Simulation summary

reaction Ti(CH3C(CH2)CH3)(N(CH3)2)2Cl* → Ti(N(CH3)2)2Cl* + CH3C(CH2)CH3* on Al-terminated γ-TiAl(110) by RPBE//rev-vdW-DF2 (remark: the program warned about an electronic state) → forward activation barrier from the adsorbed reactant 0.34 eV
O2 dissociation (O2* → 2 O*) on Ru(0001) with 1.9 preadsorbed Cp ligands per nm², slab area 1.59 × 10⁻¹⁴ cm² per cell by rev-vdW-DF2 (remark: this method missed its lab check on clean surfaces' barriers; an adsorbed state may be short-lived; the saddle is mainly another motion than the bond's breaking) → forward activation barrier from the adsorbed reactant 0.19 eV
H-transfer step from adsorbed CH2CHCH(CH2)O to the Ir(111) surface, CH2CHCH(CH2)O* → CH2CH(O)CHCH* + H* by RPBE//rev-vdW-DF2 → forward activation barrier from the adsorbed reactant 0.62 eV
H-transfer step from adsorbed SiH2Cl to the Mo(110) surface, SiH2Cl* → SiHCl* + H* by optB88-vdW//rev-vdW-DF2 (remark: the same calculation in rev-vdW-DF2 missed its lab check) → forward activation barrier from the adsorbed reactant 0.13 eV
reaction Rh(C2H4)2(Cp)* → Rh(C2H4)(Cp)* + C2H4* on Rh(111) precovered with 5.1 H per nm², slab area 1.57 × 10⁻¹⁴ cm² per cell by RPBE//rev-vdW-DF2 (remark: a lower path, on which other bonds change too, may exist; only an estimate, as no saddle converged; the reactant is unbound in this method, so this means little) → forward activation barrier from the adsorbed reactant 0.92 eV
the reaction cyclo[CCHCHCHCH]* → cyclo[CCCHCHCH]* + H* on Si-terminated C49-TiSi2(021) (axes a < c < b) by RPBE//rev-vdW-DF2 → forward activation barrier from the adsorbed reactant 0.07 eV
reaction AlH2(acac)* → AlH(acac)* + H* on Cu(111), acac: acetylacetonate by RPBE//rev-vdW-DF2 (remark: the saddle is mainly another motion than the bond's breaking; further bonds break past the saddle) → forward activation barrier from the adsorbed reactant 0.07 eV, transition-state energy relative to the gas-phase reactant -0.18 eV
the reaction MoOCl* → MoCl* + O* on Si-terminated hexagonal MoSi2(10-11) by r²SCAN+rVV10//rev-vdW-DF2 (remark: the same calculation in rev-vdW-DF2 missed its lab check) → forward activation barrier from the adsorbed reactant 0.26 eV